Calculated properties

1. trigonal KPtAtO6 (P312, trigonal): r²SCAN mean Bader charge (K) 0.90 e, mean Bader charge (Pt) 1.76 e, mean Bader charge (At) 3.07 e, mean Bader charge (O) -0.95 e
2. rhombohedral MgIn2HfO6 (R3, rhombohedral): r²SCAN mean Bader charge (Mg) 1.76 e, mean Bader charge (In) 1.95 e, mean Bader charge (Hf) 2.69 e, mean Bader charge (O) -1.39 e
3. orthorhombic Co2Ni (Cmcm, orthorhombic): r²SCAN mean Bader charge (Co) 0.08 e, mean Bader charge (Ni) -0.16 e
4. trigonal CaCd2Sb2 (P-3m1, trigonal): r²SCAN+rVV10 mean Bader charge (Ca) 1.43 e, mean Bader charge (Cd) 0.36 e, mean Bader charge (Sb) -1.08 e
5. Hf2Pd2Ge (P4/mbm): r²SCAN mean Bader charge (Hf) 1.74 e, mean Bader charge (Pd) -1.43 e, mean Bader charge (Ge) -0.61 e
6. rhombohedral Na4Sc3AlTe8 (R-3m, rhombohedral): r²SCAN+rVV10 mean Bader charge (Na) 0.85 e, mean Bader charge (Sc) 1.71 e, mean Bader charge (Al) 1.91 e, mean Bader charge (Te) -1.31 e
7. tetragonal Hg5In2Se8 (I-4m2, tetragonal): r²SCAN+rVV10 mean Bader charge (Hg) 0.40 e, mean Bader charge (In) 1.13 e, mean Bader charge (Se) -0.53 e
8. triclinic MnMo2Cl10 (P-1, triclinic): r²SCAN+U+rVV10 mean Bader charge (Mn) 1.51 e, mean Bader charge (Mo) 1.91 e, mean Bader charge (Cl) -0.53 e
9. orthorhombic V3SnN (Cmcm, orthorhombic): r²SCAN mean Bader charge (V) 0.94 e, mean Bader charge (Sn) -1.01 e, mean Bader charge (N) -1.82 e
10. BiRuS (P21/c): r²SCAN mean Bader charge (Bi) 0.47 e, mean Bader charge (Ru) 0.15 e, mean Bader charge (S) -0.62 e
11. monoclinic Li4ZnSe3 (Cc, monoclinic): r²SCAN mean Bader charge (Li) 0.88 e, mean Bader charge (Zn) 0.78 e, mean Bader charge (Se) -1.44 e
12. K2NaTlP2 (Ibam): r²SCAN+rVV10 mean Bader charge (K) 0.76 e, mean Bader charge (Na) 0.80 e, mean Bader charge (Tl) 0.34 e, mean Bader charge (P) -1.33 e
13. orthorhombic Sc2MgZr3 (Cmcm, orthorhombic): r²SCAN mean Bader charge (Sc) 0.95 e, mean Bader charge (Mg) 0.77 e, mean Bader charge (Zr) -0.89 e
14. monoclinic Hf2TiNiPd3As4 (Pm, monoclinic): r²SCAN mean Bader charge (Hf) 1.75 e, mean Bader charge (Ti) 1.44 e, mean Bader charge (Ni) -0.16 e, mean Bader charge (Pd) -0.48 e, mean Bader charge (As) -0.83 e
15. orthorhombic Rh3PtGe2 (Pmc21, orthorhombic): r²SCAN mean Bader charge (Rh) -0.25 e, mean Bader charge (Pt) -0.45 e, mean Bader charge (Ge) 0.60 e
16. triclinic Li2Ag(CO3)2 (P-1, triclinic): r²SCAN mean Bader charge (Li) 0.90 e, mean Bader charge (Ag) 1.10 e, mean Bader charge (C) 2.38 e, mean Bader charge (O) -1.28 e
17. monoclinic V2Fe3Co4 (C2/m, monoclinic): r²SCAN mean Bader charge (V) 0.89 e, mean Bader charge (Fe) -0.12 e, mean Bader charge (Co) -0.36 e
18. orthorhombic TlNiPaS3 (Cmcm, orthorhombic): r²SCAN mean Bader charge (Tl) 0.67 e, mean Bader charge (Ni) 0.28 e, mean Bader charge (Pa) 2.19 e, mean Bader charge (S) -1.05 e
19. monoclinic CuZn5 (Cm, monoclinic): r²SCAN mean Bader charge (Cu) -0.17 e, mean Bader charge (Zn) 0.03 e
20. tetragonal CuGa2Se4 (I-42m, tetragonal): r²SCAN mean Bader charge (Cu) 0.48 e, mean Bader charge (Ga) 1.06 e, mean Bader charge (Se) -0.65 e
21. hambergite (Be2(BO3)(OH)): r²SCAN mean Bader charge (Be) 1.76 e, mean Bader charge (H) 0.60 e, mean Bader charge (B) 2.43 e, mean Bader charge (O) -1.64 e
22. monoclinic Ag2Zn3 (C2/m, monoclinic): r²SCAN mean Bader charge (Ag) -0.24 e, mean Bader charge (Zn) 0.16 e
23. PrP5 (P21/m): r²SCAN mean Bader charge (Pr) 1.81 e, mean Bader charge (P) -0.36 e
24. monoclinic NiAl2O4 (Cm, monoclinic): r²SCAN+U mean Bader charge (Ni) 1.30 e, mean Bader charge (Al) 2.58 e, mean Bader charge (O) -1.62 e